First-principles data

Crystal & Symmetry & Case & Method & Bader charge of the Ru atom in charge state +2 [e] & Bader charge of the Ru atom in charge state +1 [e] & Bader charge of the Ru atom in charge state 0 [e] & Bader charge of the Ru atom in charge state -1 [e] & Bader charge of the Ru atom in charge state -2 [e] \\
\hline
1T-HfS2 & P-3m1, trigonal & interstitial Ru & r2SCAN+rVV10 & 0.70 & 0.62 & 0.33 & 0.18 & 0.06 \\